Calculated properties

[PBEsol+U] TiZr2HfO8 (space group Pmm2, orthorhombic): computed bandgap = 2.65 eV
[PBEsol] Co2SmGe2 (space group I4/mmm, tetragonal), (001) biaxial strain, ε = -0.8%: density of electronic states g(E) within roughly 0.2 eV on either side of the Fermi level = 1.975 states/eV per atom, DOS spin polarization near EF = 74.17 %, max. atomic spin moment ms = 5.373 μ_B, strain energy = 1.368 meV atom⁻¹, average in-plane stress (tensile positive) = -1.657 GPa
[LDA] TlMg2Sr (space group P4/mmm, tetragonal): density of electronic states g(E) within roughly 0.2 eV on either side of the Fermi level = 0.555 states/eV per atom, average vF = 6.302 10⁵ m/s
[PBE] AlY6Li (space group P-6m2): cell volume per atom = 28.4 Å3/atom
[PW91] GaTlZnO4 (space group R3m, rhombohedral): cell volume per atom = 12.9 Å3/atom
[r²SCAN] Nb5Hf3C2N6 (space group Amm2, orthorhombic): cell volume per atom = 11.2 Å3/atom
[LDA] Al5GaSb6 (space group Pm, monoclinic) (remark: doubtful: it includes the strain energy of another functional's geometry): formation energy per atom = -0.15 eV/atom
[r²SCAN] BiGa3Tl3Li (space group P4mm, tetragonal), applied [110]–[001] shear of +3.6%: density of electronic states g(E) within roughly 0.2 eV on either side of the Fermi level = 0.238 states/eV per atom